At the LAK on r2SCAN geometries level, an In atom (bonded to 6 O; to 5 O without the defect; 2.66 Å from the defect) at interstitial H (charge +1; as a hydroxyl; nearest metals Zn at 2.3 Å, In at 2.7 Å, In at 2.7 Å, In at 2.8 Å and Zn at 3.0 Å) in amorphous InGaZnO<sub>4</sub> cooled from the melt at 3 K/ps (remark: such values missed their lab check, which had only other elements; a learned potential made the glass) shows a quadrupole coupling C_Q of ¹¹⁵In of 172 MHz.
According to rev-vdW-DF2//r2SCAN+rVV10, HfBr4 adsorbed on amorphous SiO2 with 2.1 OSiMe3 and 2.1 OH per nm² (coverage 0.69 per nm², intact) (remark: not checked against measurements; distant slab atoms move, so it may depend on the cell's size; one small patch, and a learned potential made the glass; the surface is metastable, as it has a lower form) has an adsorption energy (negative if bound) of -1.10 eV.